First-principles data

Within harmonic transition-state theory on RPBE//rev-vdW-DF2, the reaction CHCCCHO* → CHCCCO* + H* on Ir(100) is found to have a log10(kf/s⁻¹) at 200 °C of 11.3, a log10(kf/s⁻¹) at 300 °C of 11.7, a log10(kf/s⁻¹) at 400 °C of 12.1 and a log10(k_rev/s⁻¹) at 300 °C, per site at unit coverages of 6.2.